Computed values

Calculations on the 4-cation-layer free-standing (001) slab of α-PbO₂-structured TiO₂ (Pbcn) (indexed on a 4.5 × 5.5 × 4.9 Å cell, bare) with one-shot HSE06 on r2SCAN+rVV10 orbitals and geometries (remark: not checked against measurements; these methods wrongly put other TiO2 phases below rutile) yield an energy relative to the bulk rutile (P42/mnm) phase of 428.6 meV per cation and an energy of the crystal that it was cut from relative to the bulk rutile (P42/mnm) phase of -8.7 meV per cation.